First-principles data

2H-tungsten(IV) sulfide, Pb$_\text{W}$, 1 in 8
functional: DFT (LDA)
remark: doubtful: it includes the strain energy of another functional's geometry
energy of substitution: 7.10 eV